Compound  Symmetry  Functional  Remark  Result
Sr2LaPuO6  P2_1/c, monoclinic  r2SCAN+U  -  computed minimum direct energy gap 2.05 eV; bandgap calculated with spin–orbit coupling (SOC) 2.01 eV
AuSn  P2_1/m, monoclinic  r2SCAN meta-GGA  -  second-order elastic constant C11 115 GPa; second-order elastic constant C12 84.0 GPa; second-order elastic constant C13 60.0 GPa; second-order elastic constant C22 86.8 GPa; second-order elastic constant C23 55.7 GPa; second-order elastic constant C33 143 GPa
Fe7C3  Pnma, orthorhombic  r2SCAN meta-GGA  -  Fe 3d projected DOS at the Fermi level (states/eV per Fe atom) 0.56; C 2p projected DOS at the Fermi level (states/eV per C atom) 0.14
Co2RuIr  I-4m2, tetragonal  r2SCAN meta-GGA  -  real part of the relative permittivity at 633 nm -3.0; ε″(633 nm) 39
ScTaB3  Cmcm  r2SCAN meta-GGA  -  volume 10.4 Å³ per atom
BaC8  Fddd, orthorhombic  r2SCAN meta-GGA  metallic, and in good metals electrons carry most of the heat  Pugh ratio (K/G) 1.57; v_l 8.67 km/s; S-wave velocity V_S 5.08 km/s; average sound velocity 5.64 km/s; Debye characteristic temperature 727 K; theoretical minimum κ_L 2.0 W m-1 K-1
La6Sb3AsP2  C2/m, monoclinic  r2SCAN+rVV10  -  rigidity modulus 38.8 GPa; Young's modulus 97.3 GPa; Poisson coefficient 0.25; ρ 5.89 g cm⁻³; B 65.5 GPa; elastic anisotropy index Aᵁ 1.0
ordered MgTe0.5Se0.5  P4/mmm, tetragonal  r2SCAN meta-GGA  -  rigidity modulus 38.6 GPa; Young's modulus 94.5 GPa; Poisson coefficient 0.22; ρ 4.50 g cm⁻³; B 56.7 GPa; elastic anisotropy index Aᵁ 0.00
Cs2CdSnI6  Fm-3m  r2SCAN+rVV10  -  CBM effective mass 0.20 m0
Ca3MnAl3Si2  P-62m, hexagonal  r2SCAN meta-GGA  -  absorption cross section per unit volume of a small sphere in water from 400 to 700 nm 13 μm²/μm³; absorption cross section per unit volume of a small sphere in water from 700 to 1350 nm 4.8 μm²/μm³
Zr8Co2Ni  C2/m, monoclinic  r2SCAN meta-GGA  -  magnetic moment per atom 0.00 μB per atom
Sr3CrNb2O9  P-3m1, trigonal  r2SCAN+U  -  first-neighbor distance r(Cr–O) 1.97 Å; first-neighbor distance r(Nb–O) 1.97 Å; first-neighbor distance r(Sr–O) 2.78 Å
Nd3FeO6  Cmc21  r2SCAN+U  -  fully spin-polarised energy range at the top of the valence band 0.25 eV; energy separation between the spin-up and spin-down conduction band minima 1.22 eV
La2Rh5InB2  P4/mbm  r2SCAN meta-GGA  -  average interband contribution to Im(ε) in the 800–2500 nm range 22
tetragonal Rb2KInF6  -  r2SCAN meta-GGA  -  electric field gradient V_zz at Rb -4.37 ×10²¹ V/m²; asymmetry parameter of the electric field gradient at Rb 0.00; magnitude of the Rb quadrupole coupling constant 14.1 MHz; max. NQR freq. (Rb) 7.06 MHz; electric field gradient V_zz at K 0.146 ×10²¹ V/m²; asymmetry parameter of the electric field gradient at K 0.00
V2MoO8  Cmm2, orthorhombic  r2SCAN+rVV10  -  ρ 3.82 g cm⁻³